First-principles data

MACE-MPA-0 (machine-learned potential) run on Ge1 S1 U1 (space group P4/nmm) finished: C44 = 66.14 GPa, isotropic Poisson ratio (VRH) = 0.190, longitudinal wave velocity of the polycrystalline aggregate = 4.263 km s⁻¹, transverse elastic wave velocity in the polycrystal = 2.638 km s⁻¹, ΘD (elastic) = 321.2 K
MACE-MPA-0 (machine-learned potential) run on Co7Pb (space group I4/mmm) finished: C44 = 76.91 GPa, isotropic Poisson ratio (VRH) = 0.335, longitudinal wave velocity of the polycrystalline aggregate = 4.999 km s⁻¹, transverse elastic wave velocity in the polycrystal = 2.492 km s⁻¹, ΘD (elastic) = 358.4 K
PET-OMAD-S (machine-learned potential) run on CGe13Si2 (space group P3m1) finished: C44 = 37.21 GPa, isotropic Poisson ratio (VRH) = 0.256, hardness (Vickers, empirical estimate) = 6.401 GPa, longitudinal wave velocity of the polycrystalline aggregate = 5.080 km s⁻¹, transverse elastic wave velocity in the polycrystal = 2.908 km s⁻¹, ΘD (elastic) = 348.9 K
PET-OMat-S (machine-learned potential) run on Mn1 O3 Zn2 (space group P3̄m1) finished: C44 = 48.96 GPa, isotropic Poisson ratio (VRH) = 0.347, longitudinal wave velocity of the polycrystalline aggregate = 6.137 km s⁻¹, transverse elastic wave velocity in the polycrystal = 2.970 km s⁻¹, ΘD (elastic) = 451.8 K
PET-OMAD-S (machine-learned potential) run on Zr4TaC3N2 (space group R-3m) finished: C44 = 181.8 GPa, isotropic Poisson ratio (VRH) = 0.239, longitudinal wave velocity of the polycrystalline aggregate = 7.272 km s⁻¹, transverse elastic wave velocity in the polycrystal = 4.261 km s⁻¹, ΘD (elastic) = 615.2 K
PBEsol run on Ca1 Li1 (space group Pm3̄m) finished: C44 = 12.69 GPa, isotropic Poisson ratio (VRH) = 0.276, longitudinal wave velocity of the polycrystalline aggregate = 4.775 km s⁻¹, transverse elastic wave velocity in the polycrystal = 2.658 km s⁻¹, ΘD (elastic) = 281.9 K
PET-OMat-S (machine-learned potential) run on Ga1 In4 Zn3 Zr8 (space group I4/mmm) finished: C44 = 68.29 GPa, isotropic Poisson ratio (VRH) = 0.323, longitudinal wave velocity of the polycrystalline aggregate = 4.386 km s⁻¹, transverse elastic wave velocity in the polycrystal = 2.244 km s⁻¹, ΘD (elastic) = 273.8 K
PET-OMat-S (machine-learned potential) run on Al2 Fe6 N1 (space group P4/mmm) finished: C44 = 99.39 GPa, isotropic Poisson ratio (VRH) = 0.259, longitudinal wave velocity of the polycrystalline aggregate = 6.092 km s⁻¹, transverse elastic wave velocity in the polycrystal = 3.473 km s⁻¹, ΘD (elastic) = 515.6 K
MACE-MPA-0+D3(BJ) (machine-learned potential) run on Al4 Ga3 In1 Se8 (space group P3m1) finished: C44 = 12.87 GPa, isotropic Poisson ratio (VRH) = 0.265
SevenNet-0 (machine-learned potential) run on F6 Ir1 Mg1 (space group R3̄) finished: C44 = 37.27 GPa, isotropic Poisson ratio (VRH) = 0.116, longitudinal wave velocity of the polycrystalline aggregate = 3.417 km s⁻¹, transverse elastic wave velocity in the polycrystal = 2.252 km s⁻¹, ΘD (elastic) = 304.5 K
PET-OMat-S (machine-learned potential) run on Co8 Ni1 Pt1 (space group P3m1) finished: C44 = 77.82 GPa, isotropic Poisson ratio (VRH) = 0.271, longitudinal wave velocity of the polycrystalline aggregate = 5.379 km s⁻¹, transverse elastic wave velocity in the polycrystal = 3.016 km s⁻¹, ΘD (elastic) = 442.7 K
r²SCAN run on Cr3 Mn1 Pt12 (space group Im3̄m) finished: C44 = 104.2 GPa, largest on-site spin moment = 4.158 Bohr magnetons, isotropic Poisson ratio (VRH) = 0.329, longitudinal wave velocity of the polycrystalline aggregate = 4.475 km s⁻¹, transverse elastic wave velocity in the polycrystal = 2.257 km s⁻¹, ΘD (elastic) = 306.8 K